{"formula": "Ga1 In1 Ru4 Sc2", "sg": "P4/mmm, #123", "xc": "HSE06", "density of states within about 0.2 eV of the Fermi energy [states/eV per atom]": 0.696}
{"formula": "Fe2 Mn1 Pb3", "sg": "Cmmm, #65", "xc": "TM", "density of states within about 0.2 eV of the Fermi energy [states/eV per atom]": 0.814, "spin polarization near the Fermi level [%]": -47.78, "highest spin magnetic moment among all atomic sites [μ_B]": 3.515}
{"formula": "Mo7 Ti1", "sg": "Cmmm, #65", "case": "-1% (100) biaxial strain", "xc": "PBEsol", "density of states within about 0.2 eV of the Fermi energy [states/eV per atom]": 0.689, "E_strain [meV/atom]": 5.215, "average of the two in-plane principal stresses (tension taken as positive) [GPa]": -4.978}
{"formula": "Lu3PdNi2", "sg": "P4/mmm", "case": "+2% biaxial strain in the (100) plane, other dimensions held", "xc": "WC", "density of states within about 0.2 eV of the Fermi energy [states/eV per atom]": 0.643}
{"formula": "Ge1 Ir4 La2 Pb3", "sg": "P-4m2, #115", "xc": "TM", "density of states within about 0.2 eV of the Fermi energy [states/eV per atom]": 0.588}
{"formula": "Ca2 Ga1 In1 N2", "sg": "P4mm, #99", "xc": "SG4", "density of states within about 0.2 eV of the Fermi energy [states/eV per atom]": 0.140}
{"formula": "Ag3 Cu1 La1 Si2", "sg": "Amm2, #38", "case": "(001) plane strained biaxially by +3%, remaining dimensions unchanged", "xc": "vdW-DF2", "density of states within about 0.2 eV of the Fermi energy [states/eV per atom]": 0.368}
{"formula": "Fe2 Ir1 Pt3 Rh3", "sg": "Cm, #8", "case": "+1.5% (010) biaxial strain", "xc": "HSE06", "remark": "not the ground state", "density of states within about 0.2 eV of the Fermi energy [states/eV per atom]": 0.558, "spin polarization near the Fermi level [%]": -10.46, "highest spin magnetic moment among all atomic sites [μ_B]": 3.643}
{"formula": "Co5 Mo1", "sg": "Cmmm, #65", "xc": "PBEsol", "density of states within about 0.2 eV of the Fermi energy [states/eV per atom]": 1.312, "spin polarization near the Fermi level [%]": -23.15, "G_VRH [GPa]": 128.3, "modulus of elasticity (Hill average) [GPa]": 327.6, "highest spin magnetic moment among all atomic sites [μ_B]": 1.129, "ν (Hill average)": 0.276}
{"formula": "B1 Ti1", "sg": "Pnma, #62", "case": "-2.4% (010) biaxial strain", "xc": "PBEsol", "density of states within about 0.2 eV of the Fermi energy [states/eV per atom]": 0.488, "E_strain [meV/atom]": 21.42, "average of the two in-plane principal stresses (tension taken as positive) [GPa]": -14.22}
{"formula": "Sc3HfAg4", "sg": "P4/mmm", "xc": "HSE03+SOC", "density of states within about 0.2 eV of the Fermi energy [states/eV per atom]": 0.738}
{"formula": "NbMo2Se2Te4", "sg": "P3m1", "xc": "LDA", "density of states within about 0.2 eV of the Fermi energy [states/eV per atom]": 0.527}